First-principles data

At the r2SCAN+rVV10 level, a substitutional Mn impurity at the Ag site in Ag₃AsO₄ (#218) (on 1 of 12 sublattice sites) shows a density of states within about 0.4 eV of the Fermi level of 0.051 states/eV per atom, a spin polarisation near the Fermi level of -0.90 %, a net spin moment of the cell of 4.996 μB and a largest spin moment on one atom of 4.245 μB. According to DFT-PBEsol, a substitutional P impurity at the Te site (site 4 of 4) in a sheet of ordered Zr₀.₅Ti₀.₅SeTe (on 1 of 12 sublattice sites) has a density of states within about 0.4 eV of the Fermi level of 0.332 states/eV per atom.